First-principles data

Task: estimate the r2SCAN result for Al₃MnTiZrHf [P3m1] (remark: doubtful).
Answer: magnetic moment per atom 0.3 Bohr magnetons per atom

Q: What does HSE06 give for In₂Te [C2/m]?
A: The N(E) within ~0.2 eV of EF is 0.158 states/eV per atom.

Task: estimate the PET-OMat-S (machine-learned potential) result for SnPb₃Se₄ [P4/mmm] (remark: without LO-TO splitting).
Answer: top zone-centre optical mode 135 cm-1

Task: estimate the GFN1-xTB (tight binding) result for SiSn [Imm2] (uniaxially strained by -1.5% along [001]).
Answer: E_strain 0.904 meV/atom and applied uniaxial stress (σ > 0 for tension) -0.659 GPa